First-principles data

crystal & space group & system & functional & remark & result \\
\hline
SiV & P2$_1$3, No. 198 & - & BEEF-vdW & - & density of states within about 0.2 eV of the Fermi level 0.514 states/eV per atom \\
Fe$_7$Nb$_6$ & R$\bar{3}$m, No. 166 & - & DFT-PBEsol & - & magnetic moment 0.55 μB per atom \\
CBr3F3Ge & C2/m & - & rVV10 & - & electron effective mass 1.66 electron masses \\
KIrSe2 & P-3m1 & on the lattice of KIrS2 & DFT-HSE06 & - & elastic constant C33 149.7 GPa; elastic constant C44 53.53 GPa; Poisson's ratio (Hill average) 0.324; longitudinal speed of sound in a polycrystal 4.690 km/s; transverse speed of sound in a polycrystal 2.394 km/s; elastic Debye temperature 293.1 K \\
Be$_2$S$_4$TeZn$_3$ & R3m, No. 160 & - & WC & doubtful: it includes the strain energy of another functional's geometry & formation energy -0.74 eV per atom \\
AgAl$_2$CuTe$_4$ & Aem2, No. 39 & - & sX-LDA & - & computed band gap 0.71 eV \\
AgNb$_3$ & Pm$\bar{3}$n, No. 223 & - & HSEsol & - & density of states within about 0.2 eV of the Fermi level 1.231 states/eV per atom \\
NbO$_5$Ta$_3$ & Cm, No. 8 & - & DFT-PBEsol & - & formation energy -1.97 eV per atom \\